compound	symmetry	functional	remark	result
hexagonal Ca3Sn	P63/mmc	r2SCAN	-	volume 31.2 Å3/atom
orthorhombic Ni9S8	-	r2SCAN	-	Bader partial charge averaged over Ni sites 0.53 e; Bader partial charge averaged over S sites -0.60 e
YHfGa3	Cmcm	r2SCAN	-	Bader partial charge averaged over Y sites 1.63 e; Bader partial charge averaged over Hf sites 1.37 e; Bader partial charge averaged over Ga sites -1.00 e
tetragonal AgHg2InSe4	I-42m	HSE06 + SOC	-	minimum electron effective mass m*_e,min over all directions 0.045 mₑ; maximum electron effective mass m*_e,max over all directions 0.049 mₑ; m_e* (DOS) 0.041 mₑ; conduction-band effective DOS at room temperature 2.1e+17 cm⁻³; hole mass 0.73 mₑ; effective mass of holes m_h along the lowest-mass direction 0.62 mₑ
monoclinic LaRbSe4Si	P21/m	r²SCAN+rVV10 shifted to the HSE06 gap	-	E_onset (direct absorption, α = 1/μm) 3.33 eV; calculated onset energy in excess of the band gap E_g 0.44 eV; E_onset (direct absorption, α = 10/μm) 3.66 eV; absorption coefficient at 589 nm from direct transitions 0.00 per μm; ideal solar cell efficiency for a 0.5 μm thick absorber with direct absorption only 2.1 %
BaCu2V2O8	I-42d	r²SCAN+U	-	energy above the hull (EAH) 0.0 meV per atom; mass per unit volume 4.92 g/cm3
triclinic NaO14P4Rh2	P-1	r2SCAN	-	magnetisation μ_0M 0.047 T; spin polarisation at the Fermi level -100 %
monoclinic N4NdPmPr2	P2/m	r2SCAN	-	shortest Pm–N bond length 2.57 Å; shortest Nd–N bond length 2.58 Å; shortest Pr–N bond length 2.60 Å
Ba6TeS5	C2/m	r²SCAN+rVV10	-	electron occupation of the 3p subshell per sulfur atom 5.5; occupied S 3p band center relative to the valence band maximum -1.01 eV
orthorhombic In6ScY5	Immm	r2SCAN	-	ρλ figure of merit along the worst transport axis 25.1 ×10⁻¹⁶ Ω m²
monoclinic BiSn2Te3Y6	C2/m	r²SCAN+rVV10	-	R(450 nm) 36 %; R(550 nm) 37 %; R(633 nm) 38 %; R(650 nm) 39 %
orthorhombic Ca2Cl5In	Cmcm	r²SCAN+rVV10 shifted to the HSE06 gap	-	refractive index n (λ → ∞) 1.81; high-frequency relative permittivity 3.27; RI at 589 nm 1.86; long-wavelength Δn 0.025; refractive-index anisotropy at 589 nm 0.026; Abbe number V_d 25
orthorhombic CsMgS3Tm	Cmcm	r²SCAN+rVV10	-	formation energy per atom -1.98 eV atom⁻¹
rhombohedral BiIn2Zn	R3m	r²SCAN+rVV10	-	electronic DOS at the Fermi energy 0.38 per eV per atom
tetragonal Nb4Rh5Ti	P4/mmm	r2SCAN	metallic, and in good metals electrons carry most of the heat	K/μ 2.82; longitudinal wave speed c_L 5.82 km s⁻¹; transverse wave speed c_T 2.86 km s⁻¹; average sound velocity 3.21 km s⁻¹; Debye temperature θ_D 383 K; κ_ph,min 1.0 W m-1 K-1
tetragonal GaPt6Zn	P4/mmm	r2SCAN	-	unscreened Drude ħω_p 5.53 eV; minimum principal-axis bare plasma energy ħω_p,min 5.43 eV; energy of the lowest plasmon mode 21.18 eV; solar absorptance α_s (opaque) 37 %; light transmittance τ_v of a 10 nm layer 12 %; width of the hyperbolic frequency range 0.00 eV